According to rVV10, an atomically thin sheet of HfNBr (Pmmn, orthorhombic) (1 layer thick) has a conduction band minimum below the vacuum level of 3.98 eV.

According to r2SCAN+D4, the (100) Ga5NP3As surface (Imm2, orthorhombic) (t_film = 7.5 Å) has a conduction band minimum below the vacuum level of 4.35 eV.

At the GGA-PBEsol level, a (110)-oriented slab of InN (thickness t ≈ 11 Å) shows a conduction band minimum below the vacuum level of 4.86 eV.

At the HSE06@PBE level, the (110) zinc-blende SiGe surface (H-passivated thin film, t = 7.8 Å) shows a conduction band minimum below the vacuum level of 3.06 eV.

According to GGA-PBE, the (100) HfTiO4 surface (I-4m2, tetragonal) (t_film = 3.9 Å) has a conduction band minimum below the vacuum level of 3.58 eV.

According to HSE06@PBE, the (110) AlSb surface (F-43m, cubic) (t_film = 8.7 Å) has a conduction band minimum below the vacuum level of 3.81 eV. In the lab, it shows an electron affinity of 3.65 eV (single crystal, (110) face, photoelectric threshold minus gap).

At the LDA level, the (11-20) rhombohedral Al4C3 surface (R-3m, rhombohedral) (t_film = 6.7 Å) shows a conduction band minimum below the vacuum level of 3.47 eV.

At the GGA-PBEsol level, an atomically thin sheet of Bi3SbSe2Te4 (remark: doubtful) shows a conduction band minimum below the vacuum level of 4.52 eV.

At the HSE level, Br at the Te position in a sheet of MoSTe (1/12 substitution) (remark: doubtful) shows a conduction band minimum below the vacuum level of 4.75 eV.

According to LDA, the (11-20) RbLiO surface (P63/mmc, hexagonal) (t_film = 6.8 Å) has a conduction band minimum below the vacuum level of 1.13 eV.

According to r²SCAN, a sheet of 3R-WS2 (R3m) (1 layer) has a conduction band minimum below the vacuum level of 3.85 eV.

At the HSE06@PBE level, the (100) surface of GaNO4 (I-4) (4.5 Å film) shows a conduction band minimum below the vacuum level of 3.96 eV.

According to LDA, a sheet of In5GaSe5S (Cm) (2 layers) (remark: doubtful) has a conduction band minimum below the vacuum level of 4.69 eV.

According to GGA-PBEsol, the (100) Pb3SSeTe surface (I4mm, tetragonal) (t_film = 8.7 Å) has a conduction band minimum below the vacuum level of 3.96 eV.

According to r²SCAN, the (11-20) delafossite LaCuO2 surface (R-3m, rhombohedral) (t_film = 7.6 Å) has a conduction band minimum below the vacuum level of 1.35 eV.

According to r²SCAN, the (110) chalcopyrite-type ZnSnSb2 surface (t_film = 8.9 Å) has a conduction band minimum below the vacuum level of 4.50 eV.

At the PBE+D3(BJ) level, the (11-20) CdZnTe2 surface (R3m, rhombohedral) (t_film = 9.0 Å) shows a conduction band minimum below the vacuum level of 3.45 eV.

At the vdW-DF level, the (111) vacancy-ordered double perovskite Rb2PdCl6 surface (t_film = 17.1 Å) shows a conduction band minimum below the vacuum level of 5.29 eV.

At the GGA-PBE level, the (11-20) Pb4SnSe3Te2 surface (R3m, rhombohedral) (t_film = 6.7 Å) shows a conduction band minimum below the vacuum level of 3.97 eV.

At the PBE+D3(BJ) level, an atomically thin sheet of In3TeSeS (Cm, monoclinic) (2-layer) shows a conduction band minimum below the vacuum level of 4.45 eV.

According to GGA-PBEsol, the (0001) surface of hexagonal diamond Sn (P63/mmc) (7.6 Å film, hydrogen-capped) has a conduction band minimum below the vacuum level of 4.43 eV.

At the HSE06@PBE level, a (100)-oriented slab of ZrO2 (thickness t ≈ 10 Å) shows a conduction band minimum below the vacuum level of 3.08 eV.

According to HSE06@PBE, the (001) diamond cubic Si surface (Fd-3m, cubic) (H-passivated thin film, t = 4.1 Å) has a conduction band minimum below the vacuum level of 3.08 eV.

At the HSE06+D3(BJ) level, the (11-20) GaAlP2 surface (P3m1, trigonal) (t_film = 9.6 Å) shows a conduction band minimum below the vacuum level of 3.70 eV.